DFT results

With DFT (PBEsol), we obtain for tetragonal HfCo₂Ni₂Ga₃ (space group P-4m2) a density of states within about 0.2 eV of the Fermi level of 0.781 states/eV per atom. Calculations on A15 Zr₃Au (space group Pm-3n) (-1.5% biaxial strain in the (111) plane) with OFR2 yield a density of states within about 0.2 eV of the Fermi level of 1.030 states/eV per atom. Calculations on tetragonal Mg₄ZnGa (space group P4/mmm) with DFT (PBEsol) yield a density of states within about 0.2 eV of the Fermi level of 0.395 states/eV per atom. Calculations on cubic IrRh₇ (space group Fm-3m) with LDA+SOC yield a density of states within about 0.2 eV of the Fermi level of 1.280 states/eV per atom. With DFT (PBEsol), we obtain for hexagonal Zr₃Co₂Ga₃ (space group P-62m) (+2.25% shear strain between [1-100] and [0001]) a density of states within about 0.2 eV of the Fermi level of 0.571 states/eV per atom, an energy relative to the unstrained cell of 2.349 meV/atom and a shear stress of 2.036 GPa. With DFT-LDA, we obtain for SnPt2STe4Se (space group Cm) a density of states within about 0.2 eV of the Fermi level of 0.210 states/eV per atom. With DFT (PBEsol), we obtain for tetragonal HfPt₂Ni (space group I4/mmm) a density of states within about 0.2 eV of the Fermi level of 0.542 states/eV per atom, a mean Fermi velocity of 3.575 10⁵ m/s, a shear modulus (Hill average) of 98.80 GPa, a Young's modulus (Hill average) of 260.1 GPa, an elastic constant C11 of 313.0 GPa and an elastic constant C12 of 198.4 GPa. With DFT (r2SCAN), we obtain for Cr3Ge (space group Pm-3n) (+1% uniaxial strain along [111]) a density of states within about 0.2 eV of the Fermi level of 0.722 states/eV per atom, an energy relative to the unstrained cell of 1.216 meV/atom and a uniaxial stress, positive in tension of 3.404 GPa.